First-principles data

| crystal | symmetry | functional | result |
|---|---|---|---|
| Cu2 Fe4 O9 Rb4 | P-1, no. 2 | r2SCAN+rVV10 | density 4.21 g/cm³; cohesive energy 4.55 eV/atom |
| O6 Ta3 Zr1 | R-3, no. 148 | r2SCAN | density 8.67 g/cm³; energy above competing phases 3 meV/atom; cohesive energy 7.53 eV/atom |
| B2 Na1 O6 Rb2 Sc1 | P-3m1, no. 164 | r2SCAN | density 3.84 g/cm³; cohesive energy 5.64 eV/atom |
| PuCoC2 | Amm2 | r2SCAN | density 11.04 g/cm³; energy above competing phases 6 meV/atom; cohesive energy 6.02 eV/atom; states at Fermi level 0.32 per eV per atom |